Calculated properties

1. Pb3C2Ge (P21): DFT-PBE mean first-shell distance at the Pb site 2.361 Å
2. Pb4S2SeTe (Pm): rev-vdW-DF2 mean first-shell distance at the Pb site 2.987 Å
3. CPb3 (Pm): DFT-PBEsol mean first-shell distance at the Pb site 2.931 Å
4. Pb2Si2CGe3 (Cmm2): DFT (LDA) (remark: doubtful: the result may have an error that comes from the set-up or the analysis) mean first-shell distance at the Pb site 2.460 Å
5. PbSi4CGe4 (Cm): DFT-PBEsol mean first-shell distance at the Pb site 2.353 Å
6. Pb2CGe (Cm): DFT-PBE mean first-shell distance at the Pb site 2.386 Å
7. Pb2SeCTe5 (P3m1): rev-vdW-DF2 (remark: doubtful: the result may have an error that comes from the set-up or the analysis) mean first-shell distance at the Pb site 3.168 Å
8. Pb4SSe2Te (Pm): rev-vdW-DF2 mean first-shell distance at the Pb site 3.012 Å